Calculations on the reaction Si-Si + H2 → Si-H + H-Si of one molecule with one Si-Si bond in Si-rich a-SiN:H with 13 at.% H (Si52N56H16 model) (attack at Si bearing 2 N and 2 Si, leaving Si bearing 1 N and 3 Si at 109°, 112° and 126° to the reacting bond, one 2.6 Å bond chosen for low transition-state energy) with transition-state theory on r2SCAN+rVV10 (remark: not checked against measurements; the glass is a bond-switching model; other bonds change too; no tunnelling or back reaction) yield a log₁₀ A (pre-exponential factor A in s⁻¹, with zero-point correction, 25 °C) of 11.0, a log10 of the rate constant in s⁻¹ from the pre-reaction complex at 400 °C of -0.3, a log₁₀ k_eff (effective rate per bond in s⁻¹, equilibrium with 1 bar gas, 400 °C) of -4.0, a log₁₀ A (pre-exponential factor A in s⁻¹, with zero-point correction, 400 °C) of 10.6, a log10 of the rate constant in s⁻¹ from the pre-reaction complex at 900 °C of 4.1 and a log₁₀ k_eff (effective rate per bond in s⁻¹, equilibrium with 1 bar gas, 900 °C) of 0.4.

Calculations on the reaction Rh(acac)(CO)2* → Rh(CO)2* + acac* on Rh(211) precovered with 1.7 acac per nm² (1.78 nm² cell, acac: acetylacetonate) with harmonic transition-state theory on rev-vdW-DF2 (remark: this method missed its lab check on clean surfaces' barriers; any barrier to entering the layer is left out; may be too fast, as any rise to the separated fragments isn't counted) yield a log10 γ (reaction probability per gas-phase collision with the surface, no blocking by the layer, 300 °C) of 0.0.

With r2SCAN+rVV10//rev-vdW-DF2, we obtain for HCN adsorbed on Al/Cu-terminated η2-CuAl(001) (axes b < c < a) (remark: the same calculation in rev-vdW-DF2 missed its lab check) an energy of adsorption (negative = exothermic) of -1.35 eV and a formation energy E_f with respect to gaseous CH4, NH3 and H2 of 2.23 eV.

Calculations on Mg_Zn substitutional defect at a 30° Shockley partial with Zn core in SZn (space group F-43m) (Burgers vector 1/6⟨112⟩, line along ⟨110⟩, glide plane (111), core structure: glide set, unreconstructed, one defect per 15.2 Å of line) with HSE06 on r2SCAN geometries (remark: the same calculation in r2SCAN missed its lab check in Si) yield a defect–dislocation binding energy for q = 0, positive for attraction of 0.08 eV.